crystal; symmetry; theory; cell volume per atom [Å³/atom]
TiRh2Zn; Fm-3m; r2SCAN+D3(BJ)-ATM; 13.7
ZrHfS₃Se; Cm; r2SCAN+D3(BJ)-ATM; 23.5